Calculated properties

Rh2Cr(0001) slab (space group P6_3/mmc, No. 194), 12.7-Å-thick slab by r2SCAN+rVV10 → vacuum work function 4.61 eV